1. Hf0.5Zr0.5O2 (polar orthorhombic, No. 29) doped with Ga and Ta on 3.12% and 3.12% of the cation sites respectively, stress-free, one quasi-random Hf15Zr15GaTaO64 cell, single domain, axis 1 the long one and 3 along the polarization as counted from fluorite: DFT (PBEsol) (remark: not checked against measurements) piezoelectric constant e33 -1.53 C/m², piezoelectric constant e31 -1.90 C/m², piezoelectric constant e32 -1.69 C/m², piezoelectric constant e15 -0.30 C/m², piezoelectric constant e24 0.75 C/m²
2. fluorinated monoclinic ZrO2(001), with 7.5 bridging F per nm², etch step *ZrF2 + HF(g) → *ZrF2-F + H (on 1 O) (HF splitting its H-F bond), 1.07 nm² cell: r2SCAN+rVV10 (remark: not checked against measurements) reaction energy (from the separated reactants to the product) -1.52 eV
3. defect complex of an oxygen vacancy and an added hydrogen atom near the a-HfO2/a-InGa3Zn2O8 heterointerface, 5.8 Å into the amorphous HfO2 from interface 1: HSE06 hybrid DFT (remark: one site in one model) net spin moment (charge state +1) 0.00 μB, length of the H atom's shortest bond, to Hf (charge state +1) 2.029 Å, intrinsic atomic orbital (IAO) charge of the H atom (charge state +1) -0.33 e
4. isolated neutral Tc–W atom pair, lowest electronic state found: scalar-relativistic r2SCAN highest occupied orbital energy (0.35 Å apart) -4.06 eV, highest occupied orbital energy (0.4 Å apart) -3.33 eV, highest occupied orbital energy (0.45 Å apart) -2.89 eV, highest occupied orbital energy (0.5 Å apart) -3.26 eV, highest occupied orbital energy (0.6 Å apart) -3.28 eV, highest occupied orbital energy (0.7 Å apart) -3.68 eV
5. amorphous indium gallium zinc oxide with an atomic ratio of In:Ga:Zn = 2:1:1, O atom (neighbours Ga at 1.85 Å (which has 3 O), Ga at 1.87 Å (4 O), In at 2.45 Å (5 O); 2.32 Å from the defect) at an O vacancy holding one H (charge 0; as H on metal; the missing O was bonded to 3 In and 1 Ga; nearest metals In at 1.8 Å, In at 2.4 Å, Ga at 2.5 Å, In at 3.5 Å and In at 3.6 Å): r2SCAN meta-GGA (remark: a learned potential made the glass; this form is never the stable one in HSE06) net s spin on the atom (in its PAW sphere) 0.004 electrons, net p spin on the atom (in its PAW sphere) 0.076 electrons
6. rearranged form of amorphous SiO2 with OH, recoil ejection of OH from the surface, kick along the outward normal to the group OH as a whole, which has 1 O-Si bond to the surface and whose O lies 0.31 Å below the highest atom, 1.45 nm² cell at 0 K: r2SCAN meta-GGA (remark: a learned potential made the glass) length of its O-Si bond to the surface (before the kick) 1.62 Å, O-H bond length within the group (before the kick) 0.96 Å, total Bader charge of the group (before the kick) -0.79 e, Bader charge of the kicked O (before the kick) -1.49 e, mean Bader charge of the Si bonded to it (before the kick) 3.22 e
7. wurtzite Ga0.75Sc0.25N with Y on 8.33% of the cation sites, stress-free, one quasi-random Ga32Sc12Y4N48 cell: r2SCAN+rVV10 effective coordination number of N 3.8, mean bond length of N 1.998 Å
8. initially bare cubic TaN(100), after replacing 1.3 N per nm² by O, 0.77 nm² cell: r2SCAN+rVV10 (remark: a rebuilt layer, which a real surface needn't reach; from a provisional projection; r2SCAN+rVV10's magnetism here may be an artefact; the starting surface has a lower form) mean ICOHP of the intact back bonds to N before the modification (surface Ta bonded to 1 O of the added atoms) -3.91 eV, mean ICOHP of the intact back bonds to N after the modification (surface Ta bonded to 1 O of the added atoms) -3.97 eV